{"formula": "ZrRhAg2", "sg": "I4/mmm", "xc": "HSE", "N(E) within ~0.2 eV of EF [states/eV per atom]": 0.206, "avg. Fermi velocity vF [10⁵ m/s]": 7.961}
{"formula": "Sc4RuCo", "sg": "I422", "xc": "GGA-PBEsol", "N(E) within ~0.2 eV of EF [states/eV per atom]": 1.050, "G_VRH [GPa]": 24.07, "aggregate Young's modulus Y (VRH) [GPa]": 66.75, "elastic stiffness constant C11 [GPa]": 152.8, "elastic stiffness constant C12 [GPa]": 89.14, "elastic stiffness constant C13 [GPa]": 57.59}
{"formula": "In2PAs", "sg": "P4/mmm", "case": "(110) surface, 5.6 Å film", "xc": "GGA-PBEsol", "remark": "doubtful", "N(E) within ~0.2 eV of EF [states/eV per atom]": 0.562}
{"formula": "TaWCN", "sg": "P-6m2", "xc": "optB88-vdW", "N(E) within ~0.2 eV of EF [states/eV per atom]": 0.173}
{"formula": "CaPtGa2", "case": "thin (010)-oriented layer, about 10 Å thick, with Eu for the outermost Ca", "xc": "GGA-PBEsol", "remark": "doubtful", "N(E) within ~0.2 eV of EF [states/eV per atom]": 0.826}
{"formula": "YRuSi", "sg": "Pnma", "case": "(010) surface, 4.3 Å film", "xc": "GGA-PBEsol", "N(E) within ~0.2 eV of EF [states/eV per atom]": 0.611}
{"formula": "Na2Fe2OSe2", "sg": "I4/mmm", "case": "(100) face, 8.0 Å film", "xc": "GGA-PBEsol", "N(E) within ~0.2 eV of EF [states/eV per atom]": 0.456, "degree of spin polarisation around EF [%]": -57.24, "largest on-site spin moment [μ_B]": 3.241}
{"formula": "HoFe2B2", "sg": "I4/mmm", "xc": "PBEsol+SOC", "N(E) within ~0.2 eV of EF [states/eV per atom]": 1.227, "largest on-site spin moment [μ_B]": 3.534, "largest magnitude of the atomic orbital moment μL [μ_B]": 3.676}
{"formula": "Co3Si", "sg": "Cmcm", "case": "(001) face, 3.6 Å film", "xc": "GGA-PBEsol", "N(E) within ~0.2 eV of EF [states/eV per atom]": 1.425, "degree of spin polarisation around EF [%]": -54.75, "largest on-site spin moment [μ_B]": 1.694}
{"formula": "Fe2PdNi", "sg": "I4/mmm", "case": "(100) face, 7.2 Å film", "xc": "r²SCAN", "N(E) within ~0.2 eV of EF [states/eV per atom]": 0.666, "degree of spin polarisation around EF [%]": -64.26, "largest on-site spin moment [μ_B]": 3.323}
{"formula": "VSn2", "case": "thin (0001)-oriented layer, about 7 Å thick", "xc": "TASK", "N(E) within ~0.2 eV of EF [states/eV per atom]": 0.541, "degree of spin polarisation around EF [%]": -5.21, "largest on-site spin moment [μ_B]": 2.855}
{"formula": "Ba2N", "sg": "R-3m", "case": "(10-11) face, 6.7 Å film", "xc": "SOGGA", "N(E) within ~0.2 eV of EF [states/eV per atom]": 0.548}